First-principles data

1. ZrNb2Mo (Cmmm): HSE06 density of states within about 0.4 eV of the Fermi energy 0.907 states/eV per atom
2. cobalt monoboride (CoB) (Pnma), -0.8% (001) biaxial strain: PBEsol softest optical mode frequency at q = 0 (negative if unstable) 215.7 cm^-1
3. Hg2Zn4S3Se3 (P3m1), +1% uniaxial strain along [0001]: Stillinger-Weber (force field) softest optical mode frequency at q = 0 (negative if unstable) 32.11 cm^-1
4. Er2ScInO (P4/mmm): PBEsol spin polarization near the Fermi level -82.90 %, largest local spin magnetic moment μ_spin 2.429 μ_B
5. HfCdZn4 (P4/mmm): PBEsol density of states within about 0.2 eV of the Fermi energy 0.299 states/eV per atom, Drude plasma energy ħω_p averaged over directions 5.172 eV, intraband plasma frequency ωp (E ∥ ab) 5.494 eV, c-axis unscreened plasma energy 4.461 eV, orientation-averaged ρλ product 14.09 10⁻¹⁶ Ω m², in-plane ρ0 × λ (⊥ c) 12.47 10⁻¹⁶ Ω m²
6. InGaAlBP4 (I-4): r2SCAN+D3(BJ) largest normal-mode wavenumber at the simulation cell's Brillouin-zone center 620.8 cm^-1, alloy formation enthalpy from the I-42m parent compounds Ga2AlBP4 and In2AlBP4 5.805 meV atom⁻¹
7. Hf4Al2CF (P-3m1): HSE06 density of states within about 0.2 eV of the Fermi energy 0.327 states/eV per atom
8. PtNi3 (R-3m), shear strain of +4.5% between the [1-100] and [0001] directions: PBEsol density of states within about 0.2 eV of the Fermi energy 1.597 states/eV per atom, mean Fermi velocity ⟨vF⟩ 2.670 10⁵ m/s, spin polarization near the Fermi level -76.54 %, largest local spin magnetic moment μ_spin 0.738 μ_B, ΔE vs. the undeformed cell 7.661 meV atom⁻¹, σ_shear 4.660 GPa
9. Li3Ag3Sb2O8 (R3): AM05 (remark: doubtful: the cell and its end members may not have kept one structure) alloy formation enthalpy from the P-43n parent compounds Ag3SbO4 and Li3SbO4 22.74 meV atom⁻¹
10. Sr2Ag6AlGa3 (P-6m2): vdW-DF-cx mean atomic volume 20.8 Å3/atom
11. Zn2AsBr (I-42d): r2SCAN length of lattice vector a 5.800 angstrom, c-axis length 11.86 angstrom, crystal density 4.757 g/cm3, avg. NN distance rNN 2.452 angstrom, average distance between Br and its 4 nearest neighbours 2.726 angstrom
12. ordered Sn0.125Ge0.25Si0.625 (P-42m), +2% strain along the [001] axis, no transverse cell relaxation: LAK theoretical bandgap energy 0.79 eV